Simulation summary

Ni3Au2Sn2 in R-3m | r2SCAN meta-GGA | average Bader charge of Ni -0.12 e | average Bader charge of Au -0.41 e | average Bader charge of Sn 0.59 e